Calculated properties

Crystal	Symmetry	Functional	Bulk modulus [GPa]
monoclinic cadmium mercury zinc selenide (CdHgZnSe3)	Cm	Stillinger-Weber (force field)	56
Ta2W4Mo	R-3m	HSE06 hybrid DFT	288
monoclinic As3Ba2BiFe2Rh2	C2	DFT (PBEsol)	75
rhombohedral AuBrO2Sr2	R-3m	MACE-MPA-0 (machine-learned potential)	43
Hf4AgGa	I422	PET-MAD-S 1.6 (machine-learned potential)	108
tetragonal barium aluminum niobium oxide (Ba2AlNbO6)	P4/mmm	DFT (PBEsol)	169
Zr2Zn2GaSn	P-6m2	PET-OMAD-S (machine-learned potential)	107
hexagonal Ni-Pd compound NiPd5	P-62m	DFT (PBEsol)	202